Calculated properties

With r²SCAN, we obtain for a Si dangling bond (backed by three O) with added OH near the interface of SiO2 on Si(001) (3.1 Å into the amorphous SiO2 from interface 1) (remark: one site in one model; the site was built around H, so may be tight; a lower structure may be missing; not checked against measurements) a passivation reaction energy (negative if exothermic) exchanging atoms with O2 molecules and H2 molecules (Fermi level at mid-gap of Si) of -5.72 eV and a passivation energy with H₂O, releasing 1/2 H₂ (negative if exothermic, Fermi level at Si midgap) of -3.24 eV.